DFT results

r2SCAN+rVV10 predicts that the etch step (*O)3Si(OH) + H3PO4(g) → (*O)2Si(OH)(OPO(OH)2) + *OH (H3PO4 breaking the Si-O back bond) on α-cristobalite SiO2(101) with 4.9 single silanols per nm² (1.63 nm² cell) has a final-state length of the newly formed Si–O bond of 1.66 angstrom and a final-state length of the newly formed O–H bond of 0.98 angstrom.
r2SCAN+rVV10 predicts that the etch step (*Si)3Si(OH) + H2O(g) + H2O(g) → (*Si)2Si(OH)2 + *SiH + H2O(g) (H2O breaking the Si-Si back bond, with a second H2O as the proton's relay) on Si(111), with one H on each top Si atom (1.15 nm² cell) has a final-state length of the newly formed Si–O bond of 1.65 angstrom and a final-state length of the newly formed Si–H bond of 1.49 angstrom.
r2SCAN+rVV10 predicts that the reaction SiMe3(NMe2) → SiMe3* + NMe2* (SiMe3(NMe2) = (dimethylamino)trimethylsilane) on a-Al2O3 with an OH site density of 7.2 sites/nm² (1.11 nm² cell) (remark: one patch of a glass that a learned potential made; the slab has a lower form) has a Si-O distance of the bond formed in the reaction, in the product geometry of 1.78 angstrom and a N-Al distance of the bond formed in the reaction, in the product geometry of 1.82 angstrom.
r2SCAN+rVV10 predicts that the reaction O-H* + SiMe3(NEt2) → O-SiMe3* + HNEt2 (first ligand exchange) on hydroxylated m-HfO2(-111) with 2.3 terminal and 2.3 bridging OH groups per nm² (1.31 nm² cell) has a Si–O distance for the bond formed in the reaction, in the product of 1.67 angstrom.